compound & system & method & remark & shortest bond length Hf-O [Å] & longest bond length Hf-O [Å] & bond length Hf-N (to the adsorbate) [Å] \\
\hline
amorphous HfO2 with 6.7 OH per nm² & surface Hf atom (bonded to 6 O, and to N of the adsorbate; 3.1 Å below the adsorbate-free surface's top heavy atom) beside the adsorbed product of the step O-H* + O-Hf(C5H5)(NMe2)2* → (O)2Hf(C5H5)(NMe2)* + HNMe2 (earlier: HfCp(NMe2)3 binds at O-H and loses NMe2 as HNMe2), coverage 0.84 per nm² & r2SCAN+rVV10 & one small patch, and a learned potential made the glass; the product may have lower forms & 2.07 & 2.33 & 2.29 \\